First-principles data

When Mo segregated at the Σ9 (114)[1-10] symmetric tilt grain boundary in fcc Ir (1 solute atom per 1.25 nm²) is calculated with r2SCAN meta-GGA (remark: not checked against measurements; the parted cell's thin grains changed as it relaxed), the FS segregation energy with the solute staying at the site exposed by cleavage, substitutional site in bulk Ir as zero (negative = bound) is 0.35 eV.